DFT results

According to r²SCAN, Ga$_{2}$AgCa$_{3}$ (P4/mmm) has a (ρλ)_max (worst transport axis) of 17.2 ×10⁻¹⁶ Ω m². At the r²SCAN level, Hf$_{3}$Y (P6$_{3}$/mmc) shows a ⟨q$_{Bader}$⟩(Y) of 1.20 e and a ⟨q$_{Bader}$⟩(Hf) of -0.40 e. At the r2SCAN+U shifted to the HSE06 gap level, AmMnTeO$_{6}$ (C2/c) shows a 589 nm refractive index along an indicatrix axis inclined at 23° to a of 2.22, a n at 589 nm along the indicatrix axis 24° from the crystallographic c axis of 2.37 and a refractive index along the b axis at 589 nm of 2.42. At the r²SCAN level, MoWV$_{2}$C$_{3}$ (Cm) shows a ⟨q$_{Bader}$⟩(V) of 1.44 e, a ⟨q$_{Bader}$⟩(W) of 1.07 e, a ⟨q$_{Bader}$⟩(Mo) of 0.97 e and a ⟨q$_{Bader}$⟩(C) of -1.64 e. According to r2SCAN shifted to the HSE06 gap, Mn$_{2}$P$_{2}$S$_{7}$ (C2) has a long-wavelength refractive index of 2.30, a high-frequency dielectric constant of 5.29, an index of refraction at 589 nm of 2.41, an optical birefringence (λ → ∞) of 0.062, a birefringence at a wavelength of 589 nm of 0.062 and a constringence of 15. At the r²SCAN level, TiZnAl (Imma) shows a volume per atom of 15 Å³/atom. According to r²SCAN, PdRhCa$_{4}$ (C2/c) has a principal component of the electric field gradient at the rhodium site of -10.2 ×10²¹ V/m², an asymmetry parameter η of the Rh EFG tensor of 0.39, a principal component of the electric field gradient at the palladium site of 4.21 ×10²¹ V/m², an asymmetry parameter η of the Pd EFG tensor of 0.58, an absolute value of the nuclear quadrupole coupling constant of palladium of 67.1 MHz and a highest NQR transition frequency for Pd of 19.0 MHz. At the r²SCAN level, Ca2P2O7 (C2/m) shows an elastic constant C$_{11}$ of 210 GPa, an elastic constant C$_{12}$ of 47.3 GPa, an elastic constant C$_{13}$ of 67.3 GPa, an elastic constant C$_{22}$ of 150 GPa, an elastic constant C$_{23}$ of 87.0 GPa and an elastic constant C$_{33}$ of 138 GPa. At the HSE06 level, Ni4Pd2O9 (P-3c1) shows a magnitude of the largest Ni magnetic moment within atomic spheres of 1.61 μB. According to r²SCAN, Mg$_{2}$Sr (Imma) has a density of states at the Fermi level of 0.63 per eV per atom. According to r²SCAN, Al$_{8}$MoW$_{2}$ (C2/m) has a nearest-neighbour bond length d(W–Al) of 2.56 angstrom, a nearest-neighbour bond length d(Mo–Al) of 2.63 angstrom and a d$_{NN}$(Al–Al) of 2.66 angstrom. At the r²SCAN level, Ni$_{2}$VNb (P4/mmm) shows an Im ε$_{inter}$ at ħω = 3 eV of 18 and an Im ε$_{inter}$ at ħω = 5 eV of 10. At the r²SCAN level, AcCeB$_{12}$ (P4/mmm) shows a number of electrons in occupied 5f states per Ac atom of 0.5, an actinium 5f band centre (filled states only, Fermi level at zero) of -4.59 eV, a number of electrons in occupied 2p states per B atom of 2.4 and a boron 2p band centre (filled states only, Fermi level at zero) of -5.83 eV. According to r2SCAN+rVV10, Sr6BiAs2I3 (C2/m) has a number of electrons in occupied 4p states per As atom of 5.0, an arsenic 4p band centre (filled states only, valence band top at zero) of -0.82 eV, a number of electrons in occupied 5p states per I atom of 5.7 and an iodine 5p band centre (filled states only, valence band top at zero) of -3.92 eV. According to r2SCAN+rVV10, ordered Cd$_{0.5}$Zn$_{0.5}$Cl$_{2}$ (C2/m) has an in-plane electron effective mass of 0.36 m₀, an electron DOS effective mass of 0.38 m₀, an effective density of states for electrons at room temperature of 5.9e+18 per cm³, a ΔE to next CB of 0.75 eV, a hole effective mass of 2.2 m₀ and an in-plane effective mass of holes of 1.7 m₀. At the r²SCAN level, Ca3Ag2Al4 (C2/m) shows a spectral width of the indefinite-permittivity range of 0.00 eV and a mean interband ε″ (800–2500 nm) of 32. According to r²SCAN, V3Rh2Ir (Cmmm) has a (ρλ)_max (worst transport axis) of 11.8 ×10⁻¹⁶ Ω m². According to r²SCAN, TmAg2In (Fm-3m) has a K$_{0}$ of 90 GPa. According to HSE06, SrHfP2 (R-3m) has a theoretical E$_{g}$ of 0.0 eV. According to r2SCAN+rVV10 shifted to the HSE06 gap, PaS$_{3}$ (P2$_{1}$/m) has a theoretical offset of the absorption onset above the band gap of 0.07 eV and a direct absorption edge (α = 10 μm⁻¹) of 2.08 eV. According to r2SCAN+rVV10, Cs$_{3}$SbO$_{4}$ (Pnma) has an energy separation between the two highest valence bands of 0.00 eV. According to r²SCAN, ScMg2Pt (Cmcm) has a ratio of absorption cross-section to particle volume for a small sphere suspended in water at wavelengths of 400 to 700 nm of 24 μm²/μm³ and a ratio of absorption cross-section to particle volume for a small sphere suspended in water at wavelengths of 700 to 1350 nm of 5.8 μm²/μm³. At the r²SCAN level, C15b Ni$_{4}$MgY shows a volume per atom of 14 Å³/atom. According to r²SCAN, V$_{4}$EuCs$_{2}$O$_{12}$ (P4/mmm) has an absolute value of the nuclear quadrupole coupling constant of vanadium of 4.75 MHz and a highest NQR transition frequency for V of 0.919 MHz.